{"formula": "MnFe6Ge6", "sg": "P6/mmm", "xc": "N12", "density of electronic states g(E) within roughly 0.4 eV on either side of the Fermi level [states/eV per atom]": 0.895, "near-E_F spin polarization [%]": -44.19, "largest local magnetic moment (spin contribution) [μB]": 3.525}
{"formula": "CaVCrB6", "sg": "Imm2", "case": "+1.6% (001) biaxial strain", "xc": "PBEsol", "density of electronic states g(E) within roughly 0.2 eV on either side of the Fermi level [states/eV per atom]": 0.399, "E_strained − E_unstrained [meV per atom]": 6.290, "mean in-plane normal stress in the tension-positive convention [GPa]": 6.585}